Computed values

AlF3(10−10)/In(101) interface; r2SCAN+rVV10 with HSE06 band edges; electron barrier 1.70 eV
Ti5Si3/AlGaSb2(110) interface; r2SCAN with HSE06 band edges (remark: this method failed a lab check: a barrier's change between two contacts on one III–V crystal; this method failed a lab check: a barrier's change between two nitrides or other such compounds on Si or Ge); electron barrier 0.27 eV; hole barrier 0.58 eV
ZrO2-terminated BaZrO3(001)/TiAl(101) interface; r2SCAN+rVV10 with HSE06 band edges; electron barrier 1.01 eV
4H-SiC with an a-LuNbO4 overlayer; r2SCAN with hybrid band edges (remark: a learned potential made the glass; this method failed a lab check: barrier for electrons); electron barrier -0.148 eV
YCu2/AlN(000-1) interface; r2SCAN with HSE06 band edges (remark: this method failed its lab check); electron barrier 2.38 eV; hole barrier 3.23 eV
Cmcm ZrSi(001) on Cmce FeSi2(010); r2SCAN+rVV10 with HSE06 band edges (remark: this method failed a lab check: a barrier's change between two metals on one substrate); electron barrier 1.23 eV; hole barrier 0.39 eV
TiAl(110) [P4/mmm] on top of LaSeF(10-10) [P6_3/mmc]; r2SCAN+rVV10 with HSE06 band edges (remark: this method failed a lab check: a barrier's change between two metals on one substrate); electron barrier 0.60 eV; hole barrier 1.85 eV
MnAl(001) [P4/mmm] on top of RuTe2(100) [Pa-3]; r2SCAN+rVV10 with HSE06 band edges (remark: this method failed a lab check: a barrier's change between two metals on one substrate); electron barrier -0.40 eV; hole barrier 1.10 eV
F as an interstitial at the interface of C54-TiSi2(111) on Si(001), 1.12×10¹⁴ per cm²; DFT-HSE06 (remark: another sort of site lies lower; an idealized interface; the same calculation in r2SCAN failed its lab check); electron barrier 0.52 eV; hole barrier 0.63 eV
amorphous Al0.7Si0.3O1.65 on 4H-SiC; r2SCAN with hybrid band edges (remark: a learned potential made the glass; this method failed a lab check: barrier for electrons); electron barrier 1.546 eV
PdH on 4H-SiC(0001); r2SCAN with HSE06 band edges (remark: this method failed its lab check); electron barrier 1.86 eV; hole barrier 1.27 eV
monolayer h-BN on Cu(100); r2SCAN+rVV10 with HSE06 band edges; electron barrier 2.675 eV; hole barrier 2.945 eV
Eu/GaN(0001) interface; r2SCAN with HSE06 band edges (remark: this method failed its lab check); electron barrier 1.01 eV; hole barrier 2.14 eV
PtIn2(111) [Fm-3m] on top of WO3(001) [P4/nmm]; r2SCAN+rVV10 with HSE06 band edges (remark: this method failed a lab check: a barrier's change between two metals on one substrate); electron barrier -0.41 eV; hole barrier 2.08 eV
Fm-3m ZrC(100) on Aea2 Si2CN4(100); r2SCAN+rVV10 with HSE06 band edges (remark: this method failed a lab check: a barrier's change between two metals on one substrate); electron barrier 3.64 eV; hole barrier 2.13 eV
Tc(10-10) [P6_3/mmc] on top of LiTa3O8(010) [C2/c]; r2SCAN+rVV10 with HSE06 band edges (remark: this method failed a lab check: a barrier's change between two metals on one substrate); electron barrier 1.24 eV; hole barrier 3.67 eV
NiB/Ge(111) interface; r2SCAN with HSE06 band edges (remark: this method failed its lab check); electron barrier 0.59 eV; hole barrier 0.07 eV
VPd3/AlSb(110) interface; r2SCAN with HSE06 band edges (remark: this method failed its lab check); electron barrier 0.95 eV; hole barrier 0.62 eV
P63/mmc V2AlC(0001) on P3121 GeO2(10-11); r2SCAN+rVV10 with HSE06 band edges (remark: this method failed a lab check: a barrier's change between two metals on one substrate); electron barrier 0.21 eV; hole barrier 5.22 eV
Bi(01-12) [R-3m] on top of Rb3AuO(110) [Pm-3m]; r2SCAN+rVV10 with HSE06 band edges (remark: this method failed a lab check: a barrier's change between two metals on one substrate); electron barrier 0.56 eV; hole barrier 0.42 eV
TiN(100) [Fm-3m] on top of Ca3SnO(100) [Pm-3m]; r2SCAN+rVV10 with HSE06 band edges (remark: this method failed a lab check: a barrier's change between two metals on one substrate); electron barrier 0.62 eV; hole barrier -0.38 eV
NbO/SiGe(001) interface; r2SCAN with HSE06 band edges (remark: this method failed its lab check); electron barrier 0.70 eV; hole barrier 0.34 eV
Ti2AlN on H-terminated diamond(111); r2SCAN with HSE06 band edges (remark: this method failed its lab check); electron barrier 4.56 eV; hole barrier 0.73 eV
TiRu(111) [Pm-3m] on top of PbTi3O7(001) [P2_1/m]; r2SCAN+rVV10 with HSE06 band edges (remark: this method failed a lab check: a barrier's change between two metals on one substrate); electron barrier 0.95 eV; hole barrier 2.34 eV